Formula, System, Method, Remark, "Projection of the mid-slab polar displacement onto its bulk direction, normalized by the bulk magnitude [%]", "Magnitude of the cation off-centring relative to the anions, parallel to the surface, at the centre of the film [Å]", "Polar shift of the cation sublattice against the anion sublattice at the slab center, toward the positive face [Å]"
a free-standing (101) film of 8 cation layers cut from polar orthorhombic (Pca21) HfO2, "polar axis c, with 1 H2O taken up on each face per 36 Å² cell", r²SCAN+rVV10, not checked against measurements; it may have no barrier to the lower form; only metastable, 50, 0.148, 0.062
a free-standing (011) film of 8 cation layers cut from polar orthorhombic (Pca21) ZrO2, "polar axis c, with 1 HF taken up on each face per 38 Å² cell", r²SCAN+rVV10, not checked against measurements; it may have no barrier to the lower form; only metastable, 62, 0.189, 0.066
"freestanding (101)-oriented Hf0.5Zr0.5O2 thin film 8 cation layers thick, cut from the ferroelectric orthorhombic Pca2_1 phase", "polar axis: c, ordering: alternate Hf/Zr planes, surface substitution: O → NH, count on each face: 1 per 37 Å² cell", r²SCAN+rVV10, not checked against measurements, 64, 0.188, 0.074